{"compound": "ferroelectric orthorhombic hafnium oxide", "system": "strained +1.5% in shear between [100] and [010]", "method": "PET-MAD-S 1.6 (machine-learned potential)", "energy relative to the unstrained cell [meV/atom]": 1.026, "shear stress [GPa]": 1.989}
{"compound": "trigonal MoSn₃Se₄Te₄", "space_group": "P3m1, no. 156", "method": "DFT (r2SCAN)", "calculated band gap [eV]": 0.00}
{"compound": "α-cristobalite SiO2", "space_group": "P41212", "system": "-1.2% biaxial strain in the (001) plane", "method": "PET-MAD-S 1.6+D3(BJ) (machine-learned potential)", "energy relative to the unstrained cell [meV/atom]": 0.753, "mean in-plane stress, positive in tension [GPa]": -0.752}
{"compound": "monoclinic CrWB₈", "space_group": "C2/m, no. 12", "system": "+0.8% equibiaxial strain in (010)", "method": "DFT (PBEsol)", "longest distance from B to its first shell of neighbours [Å]": 2.312, "strain normal to the (010) plane [%]": -0.358}
{"compound": "B3N2As", "space_group": "Cm", "method": "mBJ", "mean electron mass [electron masses]": 0.52}
{"compound": "tetragonal In₂NAs", "space_group": "P-4m2, no. 115", "method": "DFT-LDA", "remark": "doubtful", "density of states within about 0.2 eV of the Fermi level [states/eV per atom]": 0.151}
{"compound": "trigonal InAuS₂", "space_group": "P3m1, no. 156", "method": "PET-MAD-S 1.6 (machine-learned potential)", "volume [Å³ per atom]": 24.5}
{"compound": "rhombohedral ordered In₀.₅Ga₀.₅S", "space_group": "R3m, no. 160", "method": "PBE+D3(BJ)", "bulk modulus [GPa]": 32}
{"compound": "ZrW2", "space_group": "Fd-3m", "system": "-1.2% biaxial strain in the (001) plane", "method": "MACE-MPA-0 (machine-learned potential)", "remark": "without LO-TO splitting", "top optical phonon [cm⁻¹]": 195}
{"compound": "pyrophanite (manganese titanate)", "method": "mBJ", "largest spin moment on one atom [μB]": 4.454, "observed": "ordered moment = 4.6 μB (for Mn, neutron diffraction)"}
{"compound": "orthorhombic ordered Hf₀.₅Ti₀.₅C", "space_group": "Pmmn, no. 59", "system": "+0.75% equibiaxial strain in (010)", "method": "DFT (PBE)", "lattice constant a [Å]": 3.211, "lattice constant b [Å]": 4.512, "lattice constant c [Å]": 6.409, "density [g/cm³]": 8.956, "mean distance to the nearest neighbour [Å]": 2.228, "shortest distance from C to its first shell of neighbours [Å]": 2.205}
{"compound": "hexagonal ordered ScIn₀.₅Ga₀.₅O₃", "space_group": "P-6m2, no. 187", "method": "DFT-LDA", "energy of formation [eV per atom]": -2.84}
{"compound": "YScGaN3", "space_group": "P3m1", "method": "DFT (PBE)", "volume [Å³ per atom]": 12.0}
{"compound": "orthorhombic Cd₃Pb₂S₄Se", "space_group": "Imm2, no. 44", "system": "+1.5% equibiaxial strain in (001)", "method": "DFT (PBEsol)", "hole mass (harmonic mean over directions) [m_e]": 0.953, "energy relative to the unstrained cell [meV/atom]": 1.017, "mean in-plane stress, positive in tension [GPa]": 0.418}
{"compound": "tetragonal TiBa₃O₅", "space_group": "I4/mcm, no. 140", "system": "ε_biax = +1% in the (110) plane, all other strains zero", "method": "vdW-DF2", "mean electron mass [electron masses]": 1.50}
{"compound": "orthorhombic AsTaO₄", "space_group": "Cmmm, no. 65", "system": "initially P-1", "method": "GW (G0W0 from PBE)", "calculated band gap [eV]": 1.89}
{"compound": "Li4BiCr3O8", "space_group": "R-3m", "method": "PBE+U", "lattice constant a [Å]": 6.226, "lattice constant c [Å]": 14.86}
{"compound": "tetragonal SnZnO₂", "space_group": "P4mm, no. 99", "method": "LDA+U", "remark": "doubtful", "hole mass (harmonic mean over directions) [m_e]": 1.074}
{"compound": "GdLaRu4Si4", "space_group": "Cmmm", "method": "DFT (r2SCAN)", "density of states within about 0.2 eV of the Fermi level [states/eV per atom]": 0.475, "spin polarisation near the Fermi level [%]": -2.45, "largest spin moment on one atom [μB]": 6.825}
{"compound": "trigonal ordered In₀.₅Ga₁.₅SbN₃", "space_group": "P3m1, no. 156", "method": "DFT (PBEsol)", "density [g/cm³]": 6.534, "mean distance to the nearest neighbour [Å]": 2.050, "lattice constant a [Å]": 3.274, "lattice constant c [Å]": 17.83, "mean distance from the Sb site to its 4 nearest neighbours [Å]": 2.262}
{"compound": "BiSnSbTe₄", "system": "two-dimensional crystal, uniaxial strain of +2% in the sheet plane, transverse to the shortest primitive vector", "method": "DFT (PBE)", "ionization potential [eV]": 5.10}
{"compound": "Ag2InSn", "space_group": "P4/mmm", "method": "DFT (PBE)", "density of states within about 0.2 eV of the Fermi level [states/eV per atom]": 0.348, "mean Fermi velocity [10⁵ m/s]": 11.28}
{"compound": "monoclinic Cu₂Co₃", "space_group": "C2/m, no. 12", "system": "-0.8% equibiaxial strain in (100)", "method": "MACE-MPA-0 (machine-learned potential)", "energy relative to the unstrained cell [meV/atom]": 1.083, "mean in-plane stress, positive in tension [GPa]": -1.937}
{"compound": "tetragonal ordered Al₀.₅Ga₀.₅", "space_group": "P4/mmm, no. 123", "system": "pressurized to 2 GPa", "method": "DFT (PBE)", "volume [Å³ per atom]": 17.1}
{"compound": "trigonal Ga₂BAl₃N₆", "space_group": "P31m, no. 157", "system": "+2% equibiaxial strain in (0001)", "method": "DFT (PBEsol)", "strain normal to the (0001) plane [%]": -1.020}
{"compound": "orthorhombic ordered PbS₀.₅Se₀.₅", "space_group": "Pmm2, no. 25", "method": "DFT-LDA", "volume [Å³ per atom]": 25.8}
{"compound": "rhombohedral Bi₃SbS₆", "space_group": "R3m, no. 160", "method": "HSEsol", "calculated smallest direct gap [eV]": 0.840}
{"compound": "trigonal ordered GeS₀.₅Se₁.₅", "space_group": "P3m1, no. 156", "method": "DFT-LDA", "volume [Å³ per atom]": 20.9}
{"compound": "trigonal ordered Hg₀.₂₅Zn₀.₇₅S", "space_group": "P3m1, no. 156", "system": "strained +1.12% in shear between [1-100] and [11-20]", "method": "HSE06@PBE", "calculated smallest direct gap [eV]": 1.714}
{"compound": "monoclinic GeSiN₂O", "space_group": "Cc, no. 9", "system": "+0.5% equibiaxial strain in (001)", "method": "DFT (PBEsol)", "energy relative to the unstrained cell [meV/atom]": 0.477, "mean in-plane stress, positive in tension [GPa]": 1.331}
{"compound": "zinc-blende SnC", "space_group": "F-43m", "method": "DFT (PBE)", "calculated smallest direct gap [eV]": 0.822}
{"compound": "HfTi7Si8", "space_group": "Pm", "system": "-0.5% uniaxial strain along [010]", "method": "DFT (r2SCAN)", "longest distance from Hf to its first shell of neighbours [Å]": 2.826, "mean transverse strain [%]": 0.155}